Calculated properties

PrPdCd (space group P-62m) by r2SCAN meta-GGA -> average atomic basin volume of praseodymium from Bader analysis 21.7 Å³, average atomic basin volume of palladium from Bader analysis 25.0 Å³, average atomic basin volume of cadmium from Bader analysis 23.1 Å³